First-principles data

compound	method	distance to the nearest Cu atom (at the easiest hop's saddle) [Å]	height above the clean surface's outermost atom (at the easiest hop's saddle) [Å]	Bader charge (at the easiest hop's saddle) [e]	magnitude of its Hirshfeld spin moment (at the easiest hop's saddle) [μB]
individual cobalt atom adsorbed on the (100) surface of copper under an equibiaxial compressive strain of 1.5%	r2SCAN+rVV10	2.30	1.84	0.17	2.18